W2S3Te (C2/m), sheet, 2 layers
functional: BEEF-vdW
CBM effective mass: 0.46 m₀

Cs2SnBr2Cl2I2 (Fmmm)
functional: DFT-LDA
CBM effective mass: 0.59 m₀

InAlTe3 (Cc)
functional: r2SCAN+D3(BJ)-ATM
CBM effective mass: 0.27 m₀

ordered Zn0.5Cd0.5GeO3 (R3, No. 146)
functional: DFT (PBEsol)
CBM effective mass: 0.19 m₀

ordered CuIn0.5Al0.5S1.5Te0.25Se0.25 (P1, No. 1)
functional: rVV10
CBM effective mass: 0.12 m₀

CoO8Cl2 (R-3)
functional: HISS
remark: doubtful: differences from other cells or methods may come from unequal k-meshes, smearings or other settings
CBM effective mass: 9.00 m₀

LiCaCoH6 (F-43m)
functional: DFT-LDA
CBM effective mass: 0.63 m₀

Li3AsSSe3 (Cm, No. 8)
functional: EV93
remark: doubtful
CBM effective mass: 1.10 m₀

ordered Mg0.25Cd0.25Hg0.5Se (P-1, No. 2)
functional: DFT (PBEsol)
CBM effective mass: 0.38 m₀

ordered GeS0.5Se0.25Te0.25 (R3m, No. 160)
functional: DFT (PBEsol)
CBM effective mass: 0.14 m₀

CaV2O5 (Cmcm)
functional: r2SCAN meta-GGA
CBM effective mass: 3.34 m₀

SnAg2Te3 (Fdd2, No. 43)
functional: HISS
CBM effective mass: 0.07 m₀